First-principles data

Formula	Space group	System	Functional	Remark	Result	expt.
RbAlP	C2/m	on the lattice of RbInP	HSE06 hybrid DFT	-	calculated direct gap E_g,dir 1.445 eV	-
1T'-tantalum ditelluride	-	-	DFT-LDA	-	density of states within about 0.2 eV of the Fermi energy 0.391 states/eV per atom	-
tetragonal SrMgAg5 intermetallic	I-4m2	-	AM05	doubtful: it includes the strain energy of another functional's geometry	ΔE_f -0.18 eV atom⁻¹	-
monoclinic Cd3Y4Fe2 intermetallic	P2/m	spins ferromagnetic	DFT (PBEsol)	-	density of states within about 0.4 eV of the Fermi energy 0.897 states/eV per atom; degree of spin polarisation around E_F -20.46 %; highest spin moment of any atom 1.492 μB	-
Cs2TlCl5	I4mm	-	HSE06 hybrid DFT	-	calculated bandgap energy 3.62 eV	-
α-lead(II) oxide	P4/nmm	+2.25% shear strain between [100] and [001]	r2SCAN+rVV10	-	calculated bandgap energy 1.49 eV	unstrained PbO (α, P4/nmm): band gap = 1.96 eV (direct)
cubic AgSnBi intermetallic	P-43m	-	r2SCAN meta-GGA	-	mean atomic volume 27.4 Å^3/atom	-
orthorhombic Hf4Fe3Pt intermetallic	Pmmm	-	r2SCAN meta-GGA	-	density of states within about 0.2 eV of the Fermi energy 0.491 states/eV per atom; degree of spin polarisation around E_F 40.33 %; highest spin moment of any atom 1.340 μB	-
In3AlP3Sb	Pm	-	EV93	-	calculated bandgap energy 0.30 eV	-
Y2Ga2Se	R-3m	+3% biaxial strain in the (0001) plane	DFT-LDA	-	calculated bandgap energy 0.00 eV	-
ScAl2BN4	P2/m	-	SCAN	-	calculated direct gap E_g,dir 2.165 eV	-
tetragonal ZnRuPd6 intermetallic	P4/mmm	-	MACE-MPA-0 (machine-learned potential)	-	C44 88.59 GPa; Poisson's ratio from the Hill-averaged bulk and shear moduli 0.326; polycrystalline P-wave velocity 4.722 km/s; transverse sound velocity v_t of the polycrystalline aggregate 2.401 km/s; Debye temperature from elastic wave velocities 324.5 K	-